Computed values

scandium orthotantalate (001) surface in C2/m, 19.5 Å thick layer
functional: DFT (PBEsol)
electron affinity χ: 3.3 eV